vdW-DF-C09 gives the (11-20) face of trigonal ZrTaCSn [P-3m1, No. 164] (thickness t = 8.2 Å) a work function of 3.54 eV. DFT (PBEsol) gives the (311) face of L12 CrPt3 (thickness t = 3.5 Å) a work function of 5.04 eV. DFT (r2SCAN) predicts that the (110) surface of PdAuIn2 [P4/mmm] (4.7 Å film) (remark: doubtful: the k-mesh, or the interpolation on it, may be too coarse) has a work function of 4.46 eV. DFT (r2SCAN) predicts that the (010) surface of Ba2CuZn [Amm2] (14.0 Å film) has a work function of 2.56 eV. DFT (PBEsol) predicts that the (110) face of orthorhombic PtSi2 [Pnnm, No. 58] (thickness t = 12.3 Å) has a work function of 4.60 eV. DFT (PBEsol) predicts that the (001) face of orthorhombic HfAs [Cmcm, No. 63] (thickness t = 4.4 Å) has a work function of 4.22 eV. r²SCAN+D3(BJ)-ATM predicts that the (10-10) face of hexagonal BaRh2In [P63/mmc, No. 194] (thickness t = 12.0 Å) has a work function of 2.96 eV. DFT (PBEsol) gives the (001) face of monoclinic V8Mo3 [C2/m, No. 12] (thickness t = 11.3 Å) a work function of 4.05 eV. DFT (PBEsol) predicts that the (100) face of tetragonal AgCu [P4/nmm, No. 129] (thickness t = 8.5 Å) has a work function of 4.40 eV. DFT (r2SCAN) predicts that the (100) face of tetragonal BaIrRhB2 [I-4m2, No. 119] (thickness t = 3.9 Å) has a work function of 4.34 eV. AM05 predicts that the (11-20) face of Nb2SC MAX phase (thickness t = 6.5 Å) has a work function of 3.95 eV. DFT (r2SCAN) predicts that the (10-10) face of trigonal Au2In6Sn [P-3m1, No. 164] (thickness t = 12.1 Å) has a work function of 4.12 eV. r²SCAN+SOC gives the (100) surface of Ta2AuAl [I4/mmm] (3.9 Å film) a work function of 4.18 eV. hybrid DFT (HSE06) predicts that a (110)-oriented slab of Ca5Zn4Ge (ca. 10 Å thick, in the ordered crystal's own setting, outermost Ca sites occupied by Sr) has a work function of 2.75 eV. hybrid DFT (HSE06) gives the (110) face of cubic MgPdAuZn [F-43m, No. 216] (thickness t = 8.8 Å) a work function of 4.30 eV. hybrid DFT (HSE06) gives the (11-20) face of hexagonal Ba4IrCuZn2 [P-6m2, No. 187] (thickness t = 11.1 Å) a work function of 2.48 eV. DFT-LDA predicts that the (110) face of tetragonal NbRu2RhAl2 [P4mm, No. 99] (thickness t = 8.6 Å) has a work function of 4.85 eV. DFT-LDA gives a sheet of NbMoSe2Te2 [Cm] (2 layers) (remark: doubtful) a work function of 5.24 eV. SCAN+rVV10 predicts that a (001) film of SrPd5Bi2 (about 12 Å thick (on the ordered crystal's own axes)) has a work function of 4.49 eV. DFT (r2SCAN) predicts that the (110) face of tetragonal Fe4Pt [I4/m, No. 87] (thickness t = 13.8 Å) has a work function of 3.73 eV. PBEsol+SOC predicts that the (100) face of tetragonal URu2Si2 [I4/mmm, No. 139] (thickness t = 4.1 Å) (remark: not the ground state) has a work function of 4.65 eV. HSEsol gives the (110) face of orthorhombic GaO (gallium monoxide) [Imm2, No. 44] (thickness t = 5.8 Å) a work function of 5.16 eV. DFT (r2SCAN) gives the (10-10) face of hexagonal LuPdAl [P-62m, No. 189] (thickness t = 18.6 Å) a work function of 3.37 eV. DFT (PBEsol) gives the (110) face of monoclinic Rb2IrO2F4 [C2/m, No. 12] (thickness t = 15.5 Å) a work function of 4.04 eV.